Simulation summary

With r²SCAN-L, we obtain for MgSc<sub>2</sub>Au (space group No. 225) a formation energy of -0.38 eV/atom. Calculations on SrSn<sub>2</sub>SbAs (space group No. 12) with DFT (PBEsol) yield a formation energy of -0.49 eV/atom.